{"formula": "perovskite RbMnF3", "sg": "Pm-3m, no. 221", "xc": "TPSS", "largest atomic spin magnetic moment [μ_B]": 4.488}
{"formula": "Fe3Si", "sg": "Pm-3n", "xc": "TPSS", "remark": "doubtful", "density of states within about 0.2 eV of the Fermi energy [states/eV per atom]": 0.750}
{"formula": "NbReS3Te", "sg": "P3m1, no. 156", "xc": "r2SCAN", "remark": "doubtful: it includes the strain energy of another functional's geometry", "E_f [eV atom⁻¹]": -0.66}
{"formula": "Fe2CoNi", "sg": "Amm2, no. 38", "xc": "PBEsol", "net magnetization [μB per atom]": 1.90}